DFT results

With r2SCAN meta-GGA, we obtain for an atomically thin sheet of BSe an electron affinity χ of 2.64 eV.

With DFT-LDA, we obtain for the (101) face of Li6S2Se (I4/mmm, #139) (slab thickness = 11.9 Å) an electron affinity χ of 1.96 eV.

Calculations on the (010) face of GaTaO4 (Pbcn, #60) (slab thickness = 11.6 Å) with HISS yield an electron affinity χ of 3.17 eV.

Calculations on the (101) face of Rb4SSe (P4/mmm, #123) (slab thickness = 4.5 Å) with r2SCAN meta-GGA yield an electron affinity χ of 0.90 eV.

Calculations on the (110) face of CsK2Sb (Fm-3m, #225) (slab thickness = 9.1 Å) with r2SCAN meta-GGA yield an electron affinity χ of 2.19 eV. Experiment gives CsK2Sb (cubic, Fm-3m) an electron affinity of 1.1 eV (p-type).

With r2SCAN+D3(BJ), we obtain for the (11-20) surface of ZnGaAsS (R3m) (17.6 Å film) an electron affinity χ of 3.59 eV.

Calculations on the (11-20) face of KGeVCl6 (P312, #149) (slab thickness = 9.8 Å) with r2SCAN+rVV10 yield an electron affinity χ of 5.65 eV.

With DFT-LDA, we obtain for the (010) surface of PbCd2ZnSe4 (Cm) (4.2 Å film) an electron affinity χ of 3.32 eV.

Calculations on the (100) face of hashemite (BaCrO4) (slab thickness = 9.0 Å) with rMS-RPBEl yield an electron affinity χ of 2.72 eV.

Calculations on the (001) surface of Sr5Se4Te (I4/m) (12.6 Å film) with r2SCAN meta-GGA yield an electron affinity χ of 2.13 eV.

With TM, we obtain for the (11-20) face of Ba4N2HBr (R-3m, #166) (slab thickness = 8.0 Å) an electron affinity χ of 1.36 eV.

Calculations on the (11-20) face of BaSrBiAt (R3m, #160) (slab thickness = 7.5 Å) with DFT (PBEsol) yield an electron affinity χ of 2.97 eV.

Calculations on the (001) surface of SrPo (Fm-3m) (16.9 Å film) with DFT-LDA yield an electron affinity χ of 3.27 eV.

With DFT (PBEsol), we obtain for the (111) face of Mg2C (Fm-3m, #225) (slab thickness = 12.5 Å) an electron affinity χ of 2.28 eV.

Calculations on the (11-20) face of ZnAlPS (R3m, #160) (slab thickness = 13.4 Å) with DFT-LDA yield an electron affinity χ of 4.23 eV.

Calculations on the (10-10) face of PbSnSSe (R-3m, #166) (slab thickness = 6.0 Å) with r2SCAN meta-GGA yield an electron affinity χ of 4.04 eV.